First-principles data

Compound & Case & Theory & Remark & Result \\
\hline
van der Waals stack of 5 WSe$_{2}$ monolayers in AbA-BcB-AbA-BaB-AcA registry & site letters run upward through the stack, cations lowercase and anions uppercase & rev-vdW-DF2 & not checked against measurements & ⟨φ⟩_2 − ⟨φ⟩_1 (layer averages of the electrostatic potential at the atoms, numbered from the lowest layer) -40.8 mV; ⟨φ⟩_3 − ⟨φ⟩_2 (layer averages of the electrostatic potential at the atoms, numbered from the lowest layer) 50.6 mV; ⟨φ⟩_4 − ⟨φ⟩_3 (layer averages of the electrostatic potential at the atoms, numbered from the lowest layer) -0.1 mV; ⟨φ⟩_5 − ⟨φ⟩_4 (layer averages of the electrostatic potential at the atoms, numbered from the lowest layer) -61.1 mV \\
a free-standing (001) film of 2 cation layers cut from monoclinic (P21/c) HfO2 & with 2 H2O taken up on each face per 26 Å² cell & LDA on r2SCAN+rVV10 geometries & not checked against measurements; sensitive to the arrangement of H & absolute difference in E$_{vac}$ between the top and bottom surfaces 0.00 eV \\
gaseous nPr⁺ & singlet, rearranged, cation of: propyl radical & ωB97X-D3(BJ) & - & zero-point energy 2.420 eV \\
amorphous InGaZnO4 of low density (5.53 g/cm³) & O atom (bonded to 2 In, 1 Ga and 1 Zn; 3.89 Å from the defect) at interstitial H (charge -1; as H on metal; nearest metals In at 1.9 Å, In at 2.0 Å, In at 3.6 Å, In at 3.7 Å and In at 3.7 Å) & r2SCAN meta-GGA & such values missed their lab check; a learned potential made the glass; usually not the lowest form at this charge & NQCC C_Q for ¹⁷O -2.26 MHz; asymmetry η$_{Q}$ of the quadrupole coupling tensor 0.50 \\
wz-GaN:Sr,Sn with 4.17% Sr and 4.17% Sn as percentages of all cation sites & fully relaxed Ga$_{44}$Sr$_{2}$Sn$_{2}$N$_{48}$ supercell, one special quasi-random structure & r2SCAN+rVV10 & - & mean atomic charge of Ga from Bader analysis 1.66 e; mean atomic charge of Sr from Bader analysis 1.44 e; mean atomic charge of Sn from Bader analysis 2.04 e; mean atomic charge of N from Bader analysis -1.66 e \\
initially bare Mo(110), after adsorbing 10.7 H per nm² & reaction H(g) → H(surface), 0.84 nm² cell & rev-vdW-DF2//r2SCAN+rVV10 & r2SCAN+rVV10 missed its lab check & mean differential reaction energy over the range from zero to this coverage -3.14 eV \\
gas-phase reaction MoO2Cl2(NH3) → MoO2Cl2 + NH3 & - & a collision-limit estimate on ωB97M(2)//PBE0-D3(BJ) & not checked against measurements & log10 of an upper bound on the high-pressure rate constant in s⁻¹ at 200 °C 10.0; log10 of an upper bound on the high-pressure rate constant in s⁻¹ at 300 °C 11.3; log10 of an upper bound on the high-pressure rate constant in s⁻¹ at 400 °C 12.1 \\
encounter complex of NbF5 and (CH3)2NNH2 in the gas-phase protolysis yielding Nb(CH3N(CH3)NH)F4 and HF & singlet & ωB97X-D3(BJ) & - & r(H–F) for the bond made in the reaction 2.24 angstrom; hydrogen-fluorine bond order from Mayer analysis for the bond that the reaction forms 0.00 \\
an O vacancy near the interface of Al2O3 on Al0.25Ga0.75N(0001) & 3.6 Å into the amorphous Al2O3 from interface 1, the Ga face, (0001), of Al0.25Ga0.75N against Al2O3, at a site bonded to 3 Al & r2SCAN meta-GGA & one site in one model; shallow levels aren't counted; includes a wider rearrangement of the stack; a lower structure may be missing & preferred charge state in the p-type limit (Fermi level at the Al$_{0.25}$Ga$_{0.75}$N VBM) 2 e; stable charge state for the Fermi level at the Al$_{0.25}$Ga$_{0.75}$N conduction band minimum 0.00 e \\
coincidence interface of C54 TiSi2(001) with Ta-terminated WC-type TaN(0001) & 7:19 commensurate surface cells, twist angle 4.2°, in-plane strains of -1.2% and -1.8% in TaN, axes chosen so that a < b < c & r2SCAN meta-GGA & an idealized interface & smallest cross-interface Si-N distance 3.70 angstrom; smallest cross-interface Si-Ta distance 2.55 angstrom; smallest cross-interface Ti-N distance 3.95 angstrom; smallest cross-interface Ti-Ta distance 2.62 angstrom \\
gas-phase dissociative ionization e⁻ + TaCl4(OPh) → TaCl3(OPh)⁺ + Cl + 2 e⁻ & - & r2SCAN-D4//ωB97X-D3(BJ) & not checked against measurements & reaction threshold energy from thermochemistry at 0 K 10.31 eV \\
gas-phase dissociation HfCpH → HfCp + H & - & PBE0-D3(BJ)//ωB97X-D3(BJ) & not checked against measurements; a ground state's spin is unsure; a structure keeps a stray imaginary mode & BDE(0 K) 3.01 eV \\
gas-phase dissociation BCl(NMe2)⁺ → B(NMe2) + Cl⁺ & - & ωB97M-V//ωB97X-D3(BJ) & not checked against measurements & dissociation energy at 0 K 10.36 eV \\
GaN(0001), with OH on three in four of the top Ga atoms and H2O on the rest & etch step *Ga + *OH + HF(g) → *Ga-F + H2O(g) (HF turning OH into H2O), 1.05 nm² cell & HSE06-D3(BJ)//r2SCAN+rVV10 & not checked against measurements; a higher saddle may lie on the way; the polar slab has an unscreened field; the saddle covers only a later part of the step; the saddle covers only part of the step; the surface is metastable, as it has a lower form & backward barrier from the adsorbed product state 0.07 eV \\
SiMe2(NMe2)2 adsorbed on fluorinated α-Al2O3(0001), with 15.3 bridging F per nm² & coverage 0.73 per nm², intact & ωB97M-V//r2SCAN+rVV10 & not checked against measurements & E$_{slab}$+ads − E$_{slab}$ − E$_{ads}$,free -0.53 eV \\
pair of neutral H and Ta atoms in vacuum & spin treatment: unrestricted, state: lowest found & scalar-relativistic r2SCAN & - & twice the total spin projection (2S_z) at 1.3 Å 4; twice the total spin projection (2S_z) at 1.4 Å 4 \\